{"compound": "amorphous SiO₂ surface with OH at an areal density of 4.1 nm⁻²", "system": "Hf atom (in H2HfO2; bonded to 2 O, and to 3 O of the surface) of the adsorbed product of the step O-H* + O-Hf(OH)3* → (O)2Hf(OH)2* + H2O (earlier: HfCl4 binds at O-H and loses Cl as HCl, then H2O replaces the grafted group's Cl with OH, releasing HCl (three times)), surface coverage 0.69 nm⁻²", "method": "HSE06 ΔSCF on r²SCAN+rVV10 geometries", "remark": "not checked against measurements; one small patch, and a learned potential made the glass; the surface is metastable, as it has a lower form; the product may have lower forms; less sure for a transition metal in a compound", "ΔBE(Hf 4f7/2) vs. gas-phase HfCl₄ (reference Hf bonded to 4 Cl) [eV]": -1.16}
{"compound": "hydroxylated (1̄11) surface of monoclinic HfO₂ with 2.3 terminal and 2.3 bridging OH groups per nm²", "system": "surface Hf atom (bonded to 6 O, and to O and C of the adsorbate; 1.6 Å below the adsorbate-free surface's top heavy atom) beside intact adsorbed CO2, surface coverage 0.76 nm⁻²", "method": "HSE06 ΔSCF on r²SCAN+rVV10 geometries", "remark": "its lab check passed, but had no case like this; at best metastable, as a reacted form is lower; less sure for a transition metal in a compound", "Hf 4f7/2 binding energy shift relative to the substrate peak [eV]": 0.37}